* HfCoSi$_2$ (hafnium cobalt silicide) in Pmmm: DFT (PBEsol) atomic volume 13.6 Å³ per atom
* WMo in Imma, started as C2/m: PET-MAD-S 1.6 (machine-learned potential) atomic volume 15.9 Å³ per atom
* MoNbCo$_4$ intermetallic in F-43m: MACE-MPA-0 (machine-learned potential) atomic volume 12.4 Å³ per atom
* Pb2ZrTiO6 in I4mm: LAK atomic volume 14.1 Å³ per atom
* Nb$_3$Zn intermetallic in Pmm2: DFT (PBEsol) atomic volume 16.8 Å³ per atom
* SnWO5 in Pm: DFT (PBEsol) atomic volume 13.6 Å³ per atom
* NbP in P-6m2: optB88-vdW atomic volume 16.3 Å³ per atom
* Sr$_3$Zr$_2$NbO$_9$ (strontium zirconium niobium oxide) in P-3m1, +0.75% uniaxial strain along [11-20]: PET-OMat-S (machine-learned potential) atomic volume 14.3 Å³ per atom
* MgZnO$_2$ (magnesium zinc oxide) in Cmmm: PBE+D3(BJ) atomic volume 12.7 Å³ per atom
* Pt3PdGeSi3 in Pm: DFT (PBE) atomic volume 15.7 Å³ per atom
* CHfSiO$_6$ in P1, +1% biaxial strain in the (100) plane: PET-OMat-S+D3(BJ) (machine-learned potential) atomic volume 12.1 Å³ per atom
* In$_2$Ga$_3$As$_5$ (indium gallium arsenide) in Imm2, -0.8% biaxial strain in the (001) plane: DFT (PBE) atomic volume 25.8 Å³ per atom
* stannite Cu$_2$HgSiTe$_4$ in I-42m, -1.2% biaxial strain in the (001) plane: MACE-MPA-0 (machine-learned potential) atomic volume 28.9 Å³ per atom
* Fe$_2$Co$_4$PbSi (iron cobalt lead silicide) in R-3m: MACE-MPA-0 (machine-learned potential) atomic volume 12.7 Å³ per atom
* GaAlO$_3$ (gallium aluminum oxide) in Pmn2$_1$, +0.5% biaxial strain in the (001) plane: DFT (PBE) atomic volume 14.0 Å³ per atom
* Hf$_3$Si$_3$N$_8$ in R3, +1.5% uniaxial strain along [0001]: DFT (PBE) atomic volume 11.9 Å³ per atom